First-principles data

r2SCAN predicts that a Ga atom (bonded to 6 O; 2.55 Å from the defect) at interstitial H (charge -1; as a hydroxyl; nearest metals Ga at 2.6 Å, In at 2.7 Å, In at 2.7 Å, In at 2.8 Å and Ga at 3.0 Å) in amorphous indium gallium oxide with an atomic In:Ga ratio of 2:1 (remark: not checked against measurements; a learned potential made the glass; it may ionize in a larger cell; metals trap two of the electrons, and in HSE06 such forms are almost never as stable as charge +1; without the cell's charged background, about 0.2 eV higher per unit of positive charge; with the core hole its sign may differ) has an initial-state Ga 1s binding-energy shift (relative to its element's mean in the defect-free film) of -0.04 eV and an initial-state Ga 1s binding-energy shift (relative to the same atom without the defect) of 0.26 eV.
r2SCAN gives a Ga atom (bonded to 4 O; 4.00 Å from the defect) at interstitial H (charge -1; as a hydroxyl; nearest metals Ga at 2.3 Å, Ga at 2.4 Å, In at 2.5 Å, Ga at 2.6 Å and In at 2.9 Å) in amorphous In-Ga-Zn oxide (In:Ga:Zn = 1:2:1) (remark: not checked against measurements; a learned potential made the glass; metals trap two of the electrons, and in HSE06 such forms are almost never as stable as charge +1; includes a lasting rearrangement of the glass; without the cell's charged background, about 0.2 eV higher per unit of positive charge; with the core hole its sign may differ) an initial-state Ga 1s binding-energy shift (relative to its element's mean in the defect-free film) of 0.17 eV and an initial-state Ga 1s binding-energy shift (relative to the same atom without the defect) of -0.05 eV.
r2SCAN gives a Ga atom (with a share of the trapped electrons; neighbours O at 1.90, 1.93 and 1.96 Å; nearest metal Ga at 2.43 Å; 1.86 Å from the defect) at an O vacancy holding one H (charge -1; as H on metal; the missing O was bonded to 3 Ga; nearest metals Ga at 1.9 Å, Ga at 1.9 Å, Ga at 2.0 Å, Ga at 2.6 Å and Ga at 3.2 Å) in am-Ga2O3 (remark: not checked against measurements; a learned potential made the glass; metals trap two of the electrons; without the cell's charged background, about 0.2 eV higher per unit of positive charge; with the core hole its sign may differ) an initial-state Ga 1s binding-energy shift (relative to its element's mean in the defect-free film) of -0.03 eV and an initial-state Ga 1s binding-energy shift (relative to the same atom without the defect) of -0.27 eV.
r2SCAN predicts that a Ga atom (bonded to 5 O; 3.72 Å from the defect) at interstitial H (charge -1; as a hydroxyl; nearest metals Zn at 2.5 Å, In at 2.6 Å, In at 2.7 Å, In at 2.7 Å and In at 2.7 Å) in a-InGaZnO4 (cooling rate 3 K/ps) (remark: not checked against measurements; a learned potential made the glass; metals trap two of the electrons, and in HSE06 such forms are almost never as stable as charge +1; includes a lasting rearrangement of the glass; without the cell's charged background, about 0.2 eV higher per unit of positive charge; with the core hole its sign may differ) has an initial-state Ga 1s binding-energy shift (relative to its element's mean in the defect-free film) of 0.07 eV and an initial-state Ga 1s binding-energy shift (relative to the same atom without the defect) of 0.06 eV.
r2SCAN predicts that a Ga atom (bonded to 5 O; 2.52 Å from the defect) at interstitial H (charge +1; as a hydroxyl; nearest metals In at 2.5 Å, Ga at 2.5 Å, Ga at 2.7 Å, Ga at 3.1 Å and Ga at 3.1 Å) in amorphous indium gallium oxide with an atomic In:Ga ratio of 1:1 (remark: not checked against measurements; a learned potential made the glass; includes a lasting rearrangement of the glass; without the cell's charged background, about 0.2 eV higher per unit of positive charge; with the core hole its sign may differ) has an initial-state Ga 1s binding-energy shift (relative to its element's mean in the defect-free film) of -0.05 eV and an initial-state Ga 1s binding-energy shift (relative to the same atom without the defect) of 0.17 eV.
r2SCAN predicts that a Ga atom (bonded to 4 O; 3.75 Å from the defect) at an O vacancy with one H 2.2 Å away (charge -1; as H on metal; the missing O was bonded to 2 Ga and 1 Zn; the metals nearest to the vacant site are Ga at 1.2 Å, Zn at 1.9 Å, Ga at 2.4 Å, Ga at 2.7 Å and Zn at 3.1 Å) in amorphous gallium zinc oxide with an atomic Ga:Zn ratio of 2:1 (remark: not checked against measurements; a learned potential made the glass; metals trap two of the electrons; without the cell's charged background, about 0.2 eV higher per unit of positive charge; with the core hole its sign may differ) has an initial-state Ga 1s binding-energy shift (relative to its element's mean in the defect-free film) of 0.12 eV and an initial-state Ga 1s binding-energy shift (relative to the same atom without the defect) of 0.30 eV.
r2SCAN predicts that a Ga atom (bonded to 5 O; to 4 O without the defect; 3.15 Å from the defect) at an O vacancy holding one H (charge -1; as H on metal; the missing O was bonded to 1 In and 3 Ga; nearest metals Ga at 1.8 Å, Ga at 2.0 Å, In at 2.5 Å, Ga at 2.5 Å and Ga at 3.1 Å) in a-InGaZnO (In:Ga:Zn = 1:4:1) (remark: not checked against measurements; a learned potential made the glass; metals trap two of the electrons, and in HSE06 such forms are almost never as stable as charge +1; without the cell's charged background, about 0.2 eV higher per unit of positive charge; with the core hole its sign may differ) has an initial-state Ga 1s binding-energy shift (relative to its element's mean in the defect-free film) of -0.27 eV and an initial-state Ga 1s binding-energy shift (relative to the same atom without the defect) of -0.15 eV.
r2SCAN gives a Ga atom (bonded to 4 O; 3.47 Å from the defect) at interstitial H (charge +1; as a hydroxyl; nearest metals Ga at 2.5 Å, Ga at 2.6 Å, In at 2.8 Å, Ga at 2.8 Å and In at 2.9 Å) in amorphous In-Ga oxide (In:Ga = 1:5) (remark: not checked against measurements; a learned potential made the glass; without the cell's charged background, about 0.2 eV higher per unit of positive charge; with the core hole its sign may differ) an initial-state Ga 1s binding-energy shift (relative to its element's mean in the defect-free film) of -0.15 eV and an initial-state Ga 1s binding-energy shift (relative to the same atom without the defect) of 0.07 eV.
r2SCAN predicts that a Ga atom (bonded to 4 O; 2.50 Å from the defect) at an O vacancy (charge +2; the missing O was bonded to 2 Ga and 1 Zn; nearest metals Zn at 2.1 Å, Ga at 2.1 Å, Ga at 2.5 Å, Ga at 3.1 Å and Ga at 3.7 Å) in amorphous Ga-Zn oxide (Ga:Zn = 1:1) (remark: not checked against measurements; a learned potential made the glass; includes a lasting rearrangement of the glass; without the cell's charged background, about 0.2 eV higher per unit of positive charge; with the core hole its sign may differ) has an initial-state Ga 1s binding-energy shift (relative to its element's mean in the defect-free film) of 0.45 eV and an initial-state Ga 1s binding-energy shift (relative to the same atom without the defect) of 0.12 eV.
r2SCAN predicts that a Ga atom (with a share of the trapped electrons; neighbours O at 1.86, 2.02 and 2.02 Å; nearest metal In at 2.64 Å; 4.79 Å from the defect) at interstitial H (charge -1; as a hydroxyl; nearest metals Ga at 2.4 Å, Ga at 2.5 Å, Ga at 2.8 Å, In at 2.9 Å and In at 3.2 Å) in amorphous indium gallium oxide with an atomic In:Ga ratio of 1:2 (remark: not checked against measurements; a learned potential made the glass; metals trap two of the electrons, and in HSE06 such forms are almost never as stable as charge +1; includes a lasting rearrangement of the glass; without the cell's charged background, about 0.2 eV higher per unit of positive charge; with the core hole its sign may differ) has an initial-state Ga 1s binding-energy shift (relative to its element's mean in the defect-free film) of 0.38 eV and an initial-state Ga 1s binding-energy shift (relative to the same atom without the defect) of 0.06 eV.
r2SCAN predicts that a Ga atom (bonded to 4 O; 3.69 Å from the defect) at an O vacancy (charge +2; the missing O was bonded to 2 In and 2 Zn; nearest metals Zn at 2.1 Å, In at 2.3 Å, In at 2.3 Å, Zn at 2.4 Å and Zn at 3.5 Å) in a-InGaZnO (In:Ga:Zn = 2:1:3) (remark: not checked against measurements; a learned potential made the glass; without the cell's charged background, about 0.2 eV higher per unit of positive charge; with the core hole its sign may differ) has an initial-state Ga 1s binding-energy shift (relative to its element's mean in the defect-free film) of 0.24 eV and an initial-state Ga 1s binding-energy shift (relative to the same atom without the defect) of 0.02 eV.
r2SCAN gives a Ga atom (bonded to 5 O; 3.65 Å from the defect) at an O vacancy holding two H (charge 0; as two H on metals; the missing O was bonded to 2 In and 1 Zn; nearest metals Zn at 2.0 Å, In at 2.1 Å, Zn at 2.9 Å, In at 3.1 Å and Zn at 3.4 Å) in amorphous In-Ga-Zn oxide (In:Ga:Zn = 2:1:2) (remark: not checked against measurements; a learned potential made the glass; includes a lasting rearrangement of the glass; with the core hole its sign may differ) an initial-state Ga 1s binding-energy shift (relative to its element's mean in the defect-free film) of 0.03 eV and an initial-state Ga 1s binding-energy shift (relative to the same atom without the defect) of -0.11 eV.
r2SCAN gives a Ga atom (bonded to 4 O; to 5 O without the defect; 2.68 Å from the defect) at interstitial H (charge +1; as a hydroxyl; nearest metals Ga at 2.4 Å, Ga at 2.7 Å, Ga at 2.7 Å, Ga at 3.4 Å and In at 3.5 Å) in a-InGaZnO (In:Ga:Zn = 2:3:1) (remark: not checked against measurements; a learned potential made the glass; without the cell's charged background, about 0.2 eV higher per unit of positive charge; with the core hole its sign may differ) an initial-state Ga 1s binding-energy shift (relative to its element's mean in the defect-free film) of 0.08 eV and an initial-state Ga 1s binding-energy shift (relative to the same atom without the defect) of 0.33 eV.
r2SCAN gives a Ga atom (bonded to 4 O; 3.48 Å from the defect) at an O vacancy with one H 2.8 Å away (charge -1; as H on metal; the missing O was bonded to 3 Ga; the metals nearest to the vacant site are Ga at 1.5 Å, Ga at 1.6 Å, Ga at 2.5 Å, Zn at 3.3 Å and Zn at 3.7 Å) in amorphous gallium zinc oxide with an atomic Ga:Zn ratio of 1:2 (remark: not checked against measurements; a learned potential made the glass; metals trap two of the electrons, and in HSE06 such forms are almost never as stable as charge +1; without the cell's charged background, about 0.2 eV higher per unit of positive charge; with the core hole its sign may differ) an initial-state Ga 1s binding-energy shift (relative to its element's mean in the defect-free film) of 0.06 eV and an initial-state Ga 1s binding-energy shift (relative to the same atom without the defect) of 0.05 eV.
r2SCAN predicts that a Ga atom (bonded to 4 O; 3.53 Å from the defect) at interstitial H (charge -1; as H on metal; nearest metals In at 1.9 Å, In at 2.0 Å, In at 2.7 Å, In at 2.9 Å and In at 3.5 Å) in amorphous In-Ga-Zn oxide (In:Ga:Zn = 4:1:1) (remark: not checked against measurements; a learned potential made the glass; usually not the lowest form at this charge; without the cell's charged background, about 0.2 eV higher per unit of positive charge; with the core hole its sign may differ) has an initial-state Ga 1s binding-energy shift (relative to its element's mean in the defect-free film) of -0.05 eV and an initial-state Ga 1s binding-energy shift (relative to the same atom without the defect) of -0.18 eV.
r2SCAN predicts that a Ga atom (bonded to 4 O; to 5 O without the defect; 2.18 Å from the defect) at an O vacancy (charge +2; the missing O was bonded to 3 Ga; nearest metals Ga at 2.2 Å, Ga at 2.5 Å, Ga at 2.6 Å, Ga at 3.1 Å and Zn at 3.1 Å) in amorphous gallium zinc oxide with an atomic Ga:Zn ratio of 5:1 (remark: not checked against measurements; a learned potential made the glass; without the cell's charged background, about 0.2 eV higher per unit of positive charge; with the core hole its sign may differ) has an initial-state Ga 1s binding-energy shift (relative to its element's mean in the defect-free film) of 0.41 eV and an initial-state Ga 1s binding-energy shift (relative to the same atom without the defect) of 0.66 eV.